Computed values

Q: What does r2SCAN+rVV10 give for layered hexagonal (held flat) GaN with La on 8.33% of the cation sites (clamped to the wurtzite phase's (0001) plane at -3% biaxial strain, one quasi-random Ga44La4N48 cell) (remark: not checked against measurements)?
A: The a-axis length is 3.151 Å and the c lattice parameter is 6.024 Å.

Q: What does r2SCAN meta-GGA give for wurtzite Al0.75Sc0.25N in which Ca replaces 4.17% of the cations and O replaces 4.17% of the anions (0 GPa, Al34Sc12Ca2N46O2 quasirandom supercell, single configuration) (remark: not checked against measurements)?
A: The a-axis length is 3.250 Å and the c lattice parameter is 5.024 Å.